At the HSE06 level, a manganese–aluminum defect pair (Mn(Ga)–Al(Ga)) in GaN (charge -1, spin 5/2, about C1 symmetry, nucleus: Ga with 4 N at 1.91 to 1.96 Å, 3.18 Å from the atom with the most spin) (remark: the isotropic part lacks core polarization) shows a ⁶⁹Ga isotropic hyperfine coupling of 8.20 MHz and a b(⁶⁹Ga) (axial hf term, A∥ = a + 2b) of 0.62 MHz.